DFT results

With DFT-r2SCAN, we obtain for BaCa₂LaIr (P4/mmm, No. 123) a volumetric mass density of 4.50 g cm⁻³, an energy above the convex hull of competing phases of 25 meV/atom, an E_coh per atom of 3.78 eV per atom and a density of states at the Fermi level of 0.70 per eV per atom.